Compound; Case; Theory; Maximum Cl-Hf-P angle [degrees]
gaseous HfCl4(PH3)⁺; doublet, cation of: tetrachloro(phosphine)hafnium; ωB97X-D3(BJ); 179